Compound & Case & Functional & Remark & Calculated shift in bandgap energy from the undoped to the doped crystal (host-like band edges) [eV] \\
\hline
heavily doped InSb (F-43m) with 6.25% substitution of Sb by N ([N] = 9.0×10²⁰ cm⁻³) & periodic array of neutral dopants, at the undoped r2SCAN+rVV10 lattice, no spin-orbit coupling & r2SCAN & the same calculation in HSE06 missed its lab check; the doped cell's gap is inverted; the doped cell is a semimetal & -0.712 \\
AlP:O (F-43m, [O] = 1.5×10²¹ cm⁻³, 6.25% of the P sublattice) & periodic array of neutral dopants, at the undoped r2SCAN lattice, site symmetry 3m, no spin-orbit coupling & r2SCAN & not checked against measurements; other states lie between the host-like edges & 0.094 \\
InP (F-43m) with Sb on 3.12% of the P sites (6.1×10²⁰ cm⁻³) & periodic array of neutral dopants, at the undoped r2SCAN+rVV10 lattice, no spin-orbit coupling & TASK on r2SCAN geometries & the same calculation in HSE06 missed its lab check & -0.053 \\